Q: What does HSE06 + transition-state theory with r2SCAN prefactors give for F occupying the oxygen site in underdense a-InGaZnO$_4$ (ρ = 4.75 g cm⁻³) (site-averaged) (remark: a learned potential made the glass; not checked against measurements; a lower hop is often missed; one hop doesn't show how mobile it is)?
A: The log10(rate/s⁻¹) of the lowest-barrier F hop to a new site, q = +1, T = 100 °C is -8.6, the log10(rate/s⁻¹) of the lowest-barrier F hop to a new site, q = +1, T = 250 °C is -2.3 and the log10(rate/s⁻¹) of the lowest-barrier F hop to a new site, q = +1, T = 400 °C is 1.2.